With r2SCAN+rVV10, we obtain for AgBHg2S4 in Pmn21 a volume of 20.5 Å³ per atom.

Calculations on MoO6W (001) in P21/c with HSE06, as a correction to r2SCAN+rVV10 yield an ionisation energy by HSE06 of 9.45 eV and an electron affinity by HSE06 at the most stable face of 7.17 eV.

With r2SCAN, we obtain for CoO6WY in Pna21 a bulk modulus of 191 GPa.

With r2SCAN, we obtain for Cu4Pd2Pt in R-3m a formation energy of -0.10 eV per atom.

Calculations on Fe2Ni6P in Cmmm with LDA yield a formation energy of -0.18 eV per atom.

With r2SCAN, we obtain for CoNiBeAl in F-43m a shear modulus of 101 GPa and a Young's modulus of 254 GPa.

Calculations on Ta4InB4 in Cmcm with r2SCAN yield a volume of 12.8 Å³ per atom.

Calculations on Cr3Si-type Nb3Sb with r2SCAN yield a formation energy of -0.36 eV per atom.

Calculations on Ba2CaLi2N6Si2Sr in Cc with DD-r2SCANH with spin-orbit coupling yield an excess of the least direct gap over the band gap by DD-r2SCANH of 0.01 eV.

With r2SCAN+rVV10, against HSE06's band edges, we obtain for a H interstitial defect (H_i) in In2Mg2S4Se in P-3m1 a defect's deepest level, from the nearer band edge of 0.31 eV, a defect's donor level, below the conduction-band bottom of 0.31 eV, a defect's acceptor level, above the valence-band top of 1.03 eV and a formation energy of interstitial H⁺ at the valence-band top of 0.46 eV.

With r2SCANh, we obtain for AlBi3O6 in Cc a volume of 15.5 Å³ per atom.

With r2SCAN, we obtain for Na2Sn(OH)6 (sodium hexahydroxostannate) in R-3 a magnetic moment of 0.00 μB per atom.

Calculations on Cu2W4O11Te2 in Ccce with r2SCAN yield a bulk modulus of 101 GPa.

With HSE06, we obtain for NaLi4H5 in R-3m a computed least direct gap of 4.51 eV.

With r2SCAN, we obtain for spinel CdSc2Se4 (310) a surface energy of 0.61 J/m².

With r2SCAN+U, we obtain for CrMg24O30V5 in P1 a bulk modulus of 169 GPa.

Calculations on LaTaO4 (lanthanum tantalate) in Pbcn with r2SCAN yield a density of 7.15 g/cm³ and a cohesive energy of 7.39 eV/atom.

With r2SCAN, we obtain for GaInO3 in R3c a formation energy of -1.93 eV per atom.

Calculations on Hf2HgLuN2 (10-10) in P63/mmc with r2SCAN yield a work function of 3.65 eV.

With r2SCAN, we obtain for Sr10Ca2Ga4Al10O32Te in I-4 a density of 3.76 g/cm³, an energy above competing phases of 19 meV/atom and a cohesive energy of 5.80 eV/atom.

With r2SCAN+rVV10, we obtain for ClF2Pr in R-3m (remark: 4f levels left out) a computed least direct gap of 6.26 eV.

With r2SCAN+rVV10, we obtain for AgBr4Cl2Cs2Y in I4/mmm a formation energy of -1.96 eV per atom.

Calculations on As15Br15S16Te2 in P1 with HSE06+D3 yield a computed band gap of 2.16 eV.

With r2SCAN, we obtain for HfGe in P213 a density of 11.00 g/cm³, an energy above competing phases of 214 meV/atom, a cohesive energy of 5.60 eV/atom and a states at Fermi level of 0.75 per eV per atom.